Computed values

At the HSE06-D3(BJ)//r²SCAN+rVV10 level, the reaction O-W(NtBu)2(NMe2)* + H2S → O-W(NtBu)2(SH)* + HNMe2 (co-reactant's ligand exchange; following O-H* + W(NtBu)2(NMe2)2 → O-W(NtBu)2(NMe2)* + HNMe2; the grafted W is bonded to one O of the surface) on α-cristobalite SiO₂(101) with a single-silanol density of 4.9 nm⁻² (cell area 1.63 nm²) (remark: not checked against measurements) shows an energy of adsorption of the unreacted species (exothermic taken as negative) of -0.55 eV, a reaction energy from separated reactants to separated products of -0.10 eV, a reaction energy ΔEr before product desorption, referenced to the separated reactants of -0.82 eV and an E_des of the gas-phase product of 0.72 eV.
According to HSE06-D3(BJ)//r²SCAN+rVV10 with a ωB97M-V cluster correction, the etch step (*Si)2(*SiH)Si• + HCl(g) → (*Si)2(*SiH)SiCl + H(g) (the dangling bond taking Cl from HCl) on (100) silicon with a 2×1 dimer reconstruction and every dimer atom singly H-terminated (cell area 1.18 nm²) (remark: not checked against measurements) has an adsorption energy of the pre-reaction complex (negative if exothermic) of -0.18 eV, a reaction energy from separated reactants to separated products of 0.24 eV, a reaction energy before product desorption (relative to isolated reactants) of 0.27 eV and a desorption energy E_des of the volatile product of -0.04 eV.